Calculated properties

crystal  symmetry  case  functional  result  experimental value
triclinic vanadium oxide (V2O5)  P-1  (100) plane strained biaxially by +2%  PBE+D3(BJ)  cell parameter a 4.178 Å; b 6.711 Å; lattice constant c 6.826 Å; density 3.262 g/cm3; nearest-neighbor distance averaged over all atoms 1.689 Å; smallest first-neighbour distance of oxygen 1.599 Å  unstrained V2O5 (orthorhombic, Pmmn): density = 3.36 g/cm³
CuAlNBr  R3m  -  PET-OMat-S (machine-learned potential)  average volume per atom 17 Å³ per atom  -